With DFT-HSE06, we obtain for N on O's site near the interface of SiO2 on Si(001) (at a depth of 0.5 Å in amorphous SiO2 from interface 2, 2-fold coordinated by Si) (remark: one site in one model; this method missed its lab check) a vertical trap level ET − EV(Si) for charge 0 → -1 of 0.24 eV, a reorganization energy in the final charge state, q = 0 → -1 of 0.13 eV, a vertical trap level ET − EV(Si) for charge -1 → 0 of 0.04 eV, a reorganization energy in the final charge state, q = -1 → 0 of 0.07 eV and a ΔQ = (Σ mi ΔR_i²)^½ between charge states 0 and -1 of 1.1 amu^½ Å.
Calculations on interstitial Si near the interface of Si4O5N2 on Si(001) (1.6 Å into the Si from interface 1, bonded to 1 N + 1 O + 1 Si at charge +2, bonded to 2 Si at charge -1) with DFT-HSE06 (remark: one site in one model; a metastable level; the defect moves or rebonds away from this site; its depth differs with its charge; this method missed its lab check; includes rebonding) yield a vertical trap level ET − EV(Si) for charge +2 → +1 of 0.81 eV, a reorganization energy in the final charge state, q = +2 → +1 of 0.23 eV and a ΔQ = (Σ mi ΔR_i²)^½ between charge states +2 and +1 of 15.3 amu^½ Å.
Calculations on H_i close to the Si(001)–HfO2 boundary (0.1 Å into the amorphous HfO2 from interface 2, the lower (001) face of Si against HfO2, bonded to 2 Si at charge +1, bonded to 1 Si at charge -1) with DFT-HSE06 (remark: one site in one model; a metastable level; its rebonding leaves an atom further out short of a bond; this method missed its lab check; includes rebonding) yield a vertical trap level ET − EV(Si) for charge 0 → +1 of 0.07 eV, a reorganization energy in the final charge state, q = 0 → +1 of 0.63 eV and a ΔQ = (Σ mi ΔR_i²)^½ between charge states +1 and 0 of 10.7 amu^½ Å.
With DFT-HSE06, we obtain for H_i close to the Si(001)–Si2N2O boundary (1.3 Å into Si, measured from interface 2, 2 Si bonds (q = +1), 1 Si bonds (q = -1)) (remark: one site in one model; this method missed its lab check; includes rebonding) a vertical trap level ET − EV(Si) for charge -1 → 0 of 0.63 eV, a reorganization energy in the final charge state, q = -1 → 0 of 0.33 eV and a ΔQ = (Σ mi ΔR_i²)^½ between charge states 0 and -1 of 4.9 amu^½ Å.